Computed values

Ti impurity in a Σ7 [-111](321) symmetric tilt boundary of BCC Mo, GB solute coverage = 1.08 atoms nm⁻²; DFT (PBEsol) (remark: the same calculation in r2SCAN missed its lab check; the solute's site lies off the boundary plane); segregation energy from its most stable site in bulk Mo (negative if bound) (most stable site) 0.04 eV